| Compound | Space group | System | Theory | Remark | Maximum power factor per unit relaxation time (PF/τ) at room temperature [×10¹⁰ W/(m K² s)] | Maximum power factor per unit relaxation time (PF/τ) at 600 K [×10¹⁰ W/(m K² s)] | Maximum power factor per unit relaxation time (PF/τ) at 900 K [×10¹⁰ W/(m K² s)] |
|---|---|---|---|---|---|---|---|
| Ca4Mg[B4O6(OH)6](CO3)2 | C2/m, No. 12 | p-type carriers | HSE06+SOC | The holes are so heavy that they may hop rather than move in bands, which the calculation assumes | 5.6 | 8.5 | 10 |